- shorted Al0.86Sc0.14N thin-film capacitor (wurtzite structure, (0001) orientation) with WN(0001) electrodes terminated by tungsten, 8 cation planes thick, ordered alloy with zigzag chains of the rarer cation, NiAs-type WN strained to fit the film, abrupt single-domain model, at the interface that the polarization points toward: r²SCAN+rVV10 (remark: not checked against measurements) N_contacts/A for Sc(film)–W(electrode) 11.5 per nm², closest Sc(film)···W(electrode) contact 2.76 Å, ⟨d⟩ of Sc(film)–W(electrode) contacts 3.64 Å, N_contacts/A for Al(film)–W(electrode) 24.6 per nm², closest Al(film)···W(electrode) contact 2.82 Å, ⟨d⟩ of Al(film)–W(electrode) contacts 3.04 Å